First-principles data

| Crystal | Symmetry | Functional | Remark | net magnetic moment μ [μB per atom] |
|---|---|---|---|---|
| Y8MnTi4Sn3O28 | P2/m | r2SCANh | the magnetic order is undecided | 0.07 |
| PbAl2Ge2O8 | P-3 | r2SCAN+rVV10 | - | 0.00 |
| Cu20NbO12(AsO4)7 | P1 | r2SCAN+U | - | 0.00 |
| rhombohedral TiSn(BO3)2 | R-3, no. 148 | r2SCAN meta-GGA | - | 0.00 |
| Ag2Cd3 | C2/m | r2SCAN meta-GGA | - | 0.00 |
| tetragonal Ti3B2 | P4/mbm, no. 127 | DFT (PBEsol) | - | 0.00 |
| tetragonal AgIn3As2S2 | P-4m2, no. 115 | HSE06+D3 | - | 0.00 |
| monoclinic K2TlGdI6 | P21/c, no. 14 | r2SCAN meta-GGA | the magnetic order is undecided | 0.70 |
| orthorhombic GdFeB4 | Pbam, no. 55 | r2SCAN meta-GGA | - | 0.91 |
| Bi5S7 | C2/m | r2SCAN meta-GGA | - | 0.00 |
| orthorhombic MgRuB | Fddd, no. 70 | r2SCAN+rVV10 | - | 0.00 |
| tetragonal Ca2SbH | P4/nmm, no. 129 | r2SCAN+rVV10 | - | 0.00 |
| monoclinic FeAs3O9 | Cc, no. 9 | r2SCAN+U | - | 0.00 |
| trigonal GeSb4Te7 | - | optB86b-vdW | - | 0.00 |
| BaPd2Ga | Pmmn | r2SCAN meta-GGA | - | 0.00 |
| orthorhombic Sc4Al2N | Cmmm, no. 65 | r2SCAN+rVV10 | - | 0.00 |
| normal spinel CoGa2O4 | - | r2SCANh | - | 0.00 |
| Lu16Zr15SiO56 | Cm | r2SCAN meta-GGA | - | 0.00 |
| cubic ScTi3N4 | Pm-3m, no. 221 | r2SCAN+rVV10 | - | 0.00 |
| tetragonal Cu2BeSiSe4 | I-42m, no. 121 | r2SCAN meta-GGA | - | 0.00 |
| orthorhombic Th3Ni4Ge4 | Immm, no. 71 | r2SCAN meta-GGA | - | 0.00 |
| monoclinic Ba8Mn8O21 | Pm, no. 6 | r2SCAN+U | - | 0.00 |
| NiIn31Sn16Se16 | P2 | r2SCAN+rVV10 | the magnetic order is undecided | 0.00 |
| C16 Zr2Fe | - | r2SCAN meta-GGA | - | 0.52 |